Formula & Space group & System & Theory & Remark & Calculated bandgap [eV] \\
\hline
(100) tetragonal RuCoNiAl surface & No. 119 & 5.4 Å slab & DFT-HSE06 & - & 0.00 \\
CdCl2-type NiO₂ & - & free-standing 2D crystal, 2 ML & HSE12 & - & 3.34 \\
(100) tetragonal Ag₅F₄Br surface & No. 87 & 7.8 Å slab & HSEsol & doubtful: the cells may differ in a second way, such as a distortion that only some of them made, so their differences needn't come from the stated change & 2.07 \\
(112̄0) rhombohedral RbLi₂YCl₆ surface & No. 148 & 6.5 Å slab & DFT-HSE06 & - & 6.08 \\
LuCd & - & (110) slab, ca. 13 Å thick, outermost cadmium exchanged for indium & DFT-r2SCAN & - & 0.00 \\
TiAg₂Al & - & (110) slab, ca. 8 Å thick, outermost titanium exchanged for tantalum & DFT-PBEsol & - & 0.00 \\
PtAs & P63/mmc & (10-10) surface, 13.4 Å film & HISS & - & 0.00 \\
(110) tetragonal ScAuAg surface & No. 107 & 12.4 Å slab & DFT-HSE06 & - & 0.00 \\